First-principles data

Q: What does CCSD(T)-corrected RPA+rSE//r²SCAN+rVV10 give for SiCl$_4$ on OCH$_3$-functionalized α-cristobalite SiO$_2$(101) (4.9 OCH$_3$ per nm²) (coverage 0.61 × 10¹⁴ cm⁻², molecular state) (remark: not checked against measurements; distant slab atoms move, so it may depend on the cell's size; at best metastable, as a reacted form is lower in r2SCAN+rVV10)?
A: The adsorption energy (negative if bound) is -0.36 eV.